First-principles data

Task: estimate the GFN1-xTB (tight binding) result for InAl5P3As3 (Cm, No. 8).
Answer: lowest optical phonon at the zone centre (negative if imaginary) 18.55 cm⁻¹

Task: estimate the PBEsol+D3(BJ) result for ordered In0.5Ga0.5Se (P3m1, No. 156) (-0.75% (0001) biaxial strain).
Answer: hole mass (harmonic mean over directions) 0.215 m_e

Q: What does GGA-PBEsol give for VCoB2 (I-4m2, No. 119)?
A: The density of states within about 0.2 eV of the Fermi level is 0.498 states/eV per atom.

Task: estimate the GGA-PBEsol result for pyrite-type PtP2 (Pa-3, No. 205).
Answer: static dielectric constant 22.1

Task: estimate the GGA-PBE result for PtPdGe2 (Pmn21, No. 31) (+1% uniaxial strain parallel to [100]).
Answer: lattice constant a 3.731 Å, lattice constant b 5.794 Å, lattice constant c 6.213 Å, density 11.05 g/cm³, mean distance to the nearest neighbour 2.512 Å and shortest distance from Pd to its first shell of neighbours 2.505 Å

Q: What does GGA-PBEsol give for ordered Sc0.5In0.5N (P4/mmm, No. 123)?
A: The formation energy is -0.88 eV per atom.

Q: What does GGA-PBE give for YSc4N5 (R-3m, No. 166) (remark: doubtful: it includes the strain energy of another functional's geometry)?
A: The formation energy is -1.86 eV per atom.

Task: estimate the LDA result for TaPtS2Se2 (P-3m1, No. 164) (same cell size and shape as VPtS2Se2).
Answer: computed band gap 0.00 eV

Task: estimate the GGA-PBEsol result for NbWAl6 (P4/mmm).
Answer: density of states within about 0.2 eV of the Fermi level 0.450 states/eV per atom, shear modulus (Hill average) 91.44 GPa, Young's modulus (Hill average) 226.1 GPa, elastic constant C11 217.7 GPa, elastic constant C12 140.9 GPa and elastic constant C13 70.60 GPa

In the lab, Ta2O5 (phase not stated) at ambient pressure shows a density of 8.02 g/cm³.
Task: estimate the GGA-PBE result for Ta2O5 (I4/mmm, No. 139) (under 10 GPa pressure).
Answer: lattice constant a 5.237 Å, lattice constant c 9.099 Å, density 5.880 g/cm³, mean distance to the nearest neighbour 1.876 Å, shortest distance from O to its first shell of neighbours 1.842 Å and longest distance from O to its first shell of neighbours 1.902 Å

Q: What does GGA-PBE give for Ti2AlN3 (P-3m1)?
A: The elastic constant C33 is 536.0 GPa and the elastic constant C44 is 181.9 GPa.

Q: What does HSE06@PBE give for Na3OI (Pm-3m, No. 221) (+1.2% (001) biaxial strain)?
A: The computed smallest direct gap is 3.409 eV.

Task: estimate the GGA-PBE result for PdAuSn8 (C222) (+2% biaxial strain in the (001) plane).
Answer: mean in-plane stress, positive in tension 1.223 GPa

Q: What does r²SCAN give for NaPF4 (R-3m, No. 166)?
A: The density is 3.044 g/cm³, the mean distance to the nearest neighbour is 2.067 Å, the lattice constant a is 3.837 Å and the mean distance from the P site to its 8 nearest neighbours is 2.154 Å.

Q: What does PBE+D3(BJ) give for MoReS4 (C2/m) (+2% uniaxial strain along [001])?
A: The density of states within about 0.4 eV of the Fermi level is 0.411 states/eV per atom, the energy relative to the unstrained cell is 2.933 meV/atom and the uniaxial stress, positive in tension is 2.809 GPa.

Q: What does TPSS give for Mg4ZrN4 (P-43m, No. 215) (+1.5% (001) biaxial strain)?
A: The mean electron effective mass is 0.35 electron masses.

Q: What does GGA-PBEsol give for SrCa6Cd (P4/mmm, No. 123) (+1.6% (001) biaxial strain)?
A: The strain normal to the (001) plane is -2.381 %.

Experiment gives unstrained SiC (phase not stated) an electron mass of 0.6 m_e.
Task: estimate the GFN1-xTB (tight binding) result for 27R-SiC (-1.6% uniaxial strain parallel to [11-20]).
Answer: mean electron effective mass 0.57 electron masses

Q: What does PW91 give for Sn6Pb5Si (P1)?
A: The computed band gap is 0.00 eV.

Task: estimate the HSE06@PBE result for BaCdBiF (P4/nmm).
Answer: computed band gap 0.72 eV

Q: What does GGA-PBEsol give for Pb5SnS4Se2 (P1, No. 1) (-0.5% (001) biaxial strain)?
A: The volume is 26.0 Å³ per atom.

In experiments on BaTiO3 (P4mm), the electron mass is 6.5 m_e.
Q: What does GGA-PBE give for cubic BaTiO3?
A: The mean electron effective mass is 0.60 electron masses.

Q: What does GGA-PBEsol give for ordered Sn0.75Ge0.25O2 (Immm, No. 71) (+1% (100) biaxial strain)?
A: The computed smallest direct gap is 0.812 eV.

Q: What does GGA-PBE give for gamma-TiAl (P4/mmm, No. 123) (-1% uniaxial strain parallel to [100]) (remark: without LO-TO splitting)?
A: The highest zone-center phonon frequency is 297 cm⁻¹.